At the DFT (LDA) level, a neutral vacancy on the Rh sublattice (v_Rh) in Ti5VRh6 (Immm) (Rh-rich regime) shows an E_form of 2.7 eV.

At the DFT-r2SCAN level, a (110)-oriented surface of CdZn15Ge16As8P24 (P1) shows a γ_surf of 0.9 J m⁻².

At the DFT-HSE06 level, AgInGeS4 (I-4) shows a calculated direct band gap of 2.13 eV.

According to r2SCAN+U, Co8SbO4(PO4)3F4 (P1) (remark: the magnetic order is undecided) has a maximum local moment m_max of 2.65 Bohr magnetons, a μ_0M_s of 0.00 T and a FM stabilisation energy against the most favourable competing order of -7 meV per magnetic atom.